First-principles data

A Ga atom (bonded to 4 O; 3.15 Å from the defect) at an O vacancy (charge +2; the missing O was bonded to 1 Ga and 2 Zn; nearest metals Zn at 2.2 Å, Ga at 2.5 Å, Zn at 2.8 Å, Ga at 3.1 Å and Ga at 3.5 Å) in glassy InGaZnO$_{4}$ was studied in r²SCAN (remark: not checked against measurements; a learned potential made the glass; without the cell's charged background, about 0.2 eV higher per unit of positive charge; with the core hole its sign may differ), where its Ga 1s XPS binding energy shift (initial-state approximation) referenced to the mean of all Ga sites in the defect-free film equals -0.01 eV and its initial-state contribution to the Ga 1s binding energy shift, referenced to the same atom with no defect present equals -0.26 eV.